crystal  method  remark  Em of the substitutional Sn–Ir vacancy pair [eV]
volume diffusion of tin in iridium  r²SCAN  this method missed its lab check  2.67